First-principles data

With r2SCAN meta-GGA, we obtain for hexagonal CuFeGa [P63/mmc] a mean atomic volume of 12.7 Å3/atom.